crystal, symmetry, functional, result
K2Ce2PuS6, C2/m, HSE, calculated least direct gap 0.86 eV
Pb2LaUS6, R3, r2SCAN+rVV10, calculated least direct gap 1.43 eV; calculated band gap with spin-orbit coupling 1.16 eV
C14H14IN3O3S, P-1, HSE, calculated least direct gap 3.60 eV; calculated band gap with spin-orbit coupling 3.60 eV; calculated least direct gap with spin-orbit coupling 3.60 eV
Ba2OSe, Cmc21, HSE, calculated least direct gap 3.08 eV; calculated band gap with spin-orbit coupling 2.96 eV
Na3GaCr2Se6, C2/m, r²SCAN, calculated least direct gap 1.57 eV
Y2ScCrS6, P21/c, HSE, calculated least direct gap 2.13 eV
Sr3U4N9, R3, HSE, calculated least direct gap 1.22 eV
Y2Cr3O12, Pba2, r²SCAN, calculated least direct gap 2.44 eV
C12H15ClO3S, C2, r2SCAN+rVV10, calculated least direct gap 3.76 eV
Y3CuGeSe7, P63, HSE, calculated least direct gap 2.06 eV; calculated band gap with spin-orbit coupling 2.00 eV
ordered Rb0.75K0.25F, Pm-3m, HSE, calculated least direct gap 7.66 eV; calculated band gap with spin-orbit coupling 7.65 eV
CdInBr2F, P21/m, HSE, calculated least direct gap 3.47 eV; calculated band gap with spin-orbit coupling 3.13 eV
RbBa2BiO, P4/mmm, r2SCAN+rVV10, calculated least direct gap 0.33 eV; calculated band gap with spin-orbit coupling 0.00 eV
FrZn2Br5, P21/m, r2SCAN+rVV10, calculated least direct gap 3.74 eV; calculated band gap with spin-orbit coupling 3.57 eV; calculated least direct gap with spin-orbit coupling 3.57 eV
C2H4NaO6P, P2/c, HSE, calculated least direct gap 7.04 eV; calculated band gap with spin-orbit coupling 6.96 eV
Al4V2O9, P-3c1, HSE, calculated least direct gap 2.63 eV
C15H13NO4, P-1, HSE, calculated least direct gap 3.52 eV; calculated band gap with spin-orbit coupling 3.51 eV
Mn3Nb(PO4)4, P1, HSE, calculated least direct gap 1.76 eV
C20H30MnN16O4S2, P-1, HSE, calculated least direct gap 2.95 eV
NaTlHgS2, C2/m, HSE, calculated least direct gap 1.82 eV; calculated band gap with spin-orbit coupling 1.55 eV; calculated least direct gap with spin-orbit coupling 1.79 eV
AgP15, P-1, r2SCAN+rVV10, calculated least direct gap 1.33 eV
Li4YTaO6, C2, r²SCAN, calculated least direct gap 4.90 eV; calculated band gap with spin-orbit coupling 4.81 eV
K3Cr(CN)6, P21/c, r²SCAN, calculated least direct gap 4.04 eV
Sr8Rh3RuO16, I-4, HSE, calculated least direct gap 1.01 eV